Simulation summary

1. wurtzite aluminum nitride, complex of B at the Al position and C at the N position (B_Al–C_N), charge 0, spin 1/2, about C1 symmetry, nucleus: N with 4 Al at 1.87 to 1.90 Å, 3.04 Å from the atom with the most spin: HSE06 ¹⁴N principal hyperfine coupling constant (smallest in magnitude) 3.86 MHz, nitrogen-14 hyperfine interaction tensor eigenvalue with the middle absolute value 3.88 MHz, largest-magnitude principal value of the ¹⁴N hyperfine tensor 12.2 MHz, core polarisation term of the ¹⁴N isotropic HFCC -2.59 MHz
2. alpha-gallium nitride, Be at the Ga position (Be_Ga), charge 0, spin 1/2, about C3v symmetry, nucleus: N with 1 Be at 1.71 Å and 3 Ga at 1.95 to 1.97 Å, 3.31 Å from the atom with the most spin, mean of 3 alike: HSE06 ¹⁴N principal hyperfine coupling constant (smallest in magnitude) 0.32 MHz, nitrogen-14 hyperfine interaction tensor eigenvalue with the middle absolute value 0.33 MHz, largest-magnitude principal value of the ¹⁴N hyperfine tensor 3.61 MHz, core polarisation term of the ¹⁴N isotropic HFCC -1.00 MHz
3. boron nitride (BN) in F-43m, complex of Si at the B position and a B vacancy (Si_B–V_B), charge -1, spin 1/2, about Cs symmetry, nucleus: N with 4 B at 1.56 to 1.58 Å, 2.43 Å from the atom with the most spin, mean of 2 alike: HSE06 ¹⁴N principal hyperfine coupling constant (smallest in magnitude) 5.92 MHz, nitrogen-14 hyperfine interaction tensor eigenvalue with the middle absolute value 6.00 MHz, largest-magnitude principal value of the ¹⁴N hyperfine tensor 14.1 MHz, core polarisation term of the ¹⁴N isotropic HFCC -2.44 MHz
4. beta-silicon nitride, Pd at the Si position (Pd_Si), charge 0, spin 1, about C1 symmetry, nucleus: N with 2 Si at 1.68 to 1.69 Å and 1 Pd at 2.05 Å, 2.05 Å from the atom with the most spin: HSE06 (remark: the ground state is unsure) ¹⁴N principal hyperfine coupling constant (smallest in magnitude) 13.7 MHz, nitrogen-14 hyperfine interaction tensor eigenvalue with the middle absolute value 16.0 MHz, largest-magnitude principal value of the ¹⁴N hyperfine tensor 35.3 MHz, core polarisation term of the ¹⁴N isotropic HFCC -7.50 MHz